First-principles data

| compound | case | theory | remark | mean bulk-based ionization potential (IP) of the top and bottom surfaces [eV] |
|---|---|---|---|---|
| t-HfO2 (001) slab in vacuum (P42/nmc, 2 cation layers) | Miller indices referred to a 3.6 × 3.6 × 5.2 Å cell, clean surface, symmetry-constrained | HSE06 on r²SCAN+rVV10 geometries | this method missed its lab check; keeps its phase only while its symmetry is held; the k-mesh can miss a band edge | 8.37 |
| slab model of the monoclinic ZrO2 (010) surface (P21/c, free-standing, 6 cation layers) | NH3 uptake: 2 per 27 Å² per face | HSE06 on r²SCAN+rVV10 geometries | this method missed its lab check; sensitive to the arrangement of H; the k-mesh can miss a band edge | 5.49 |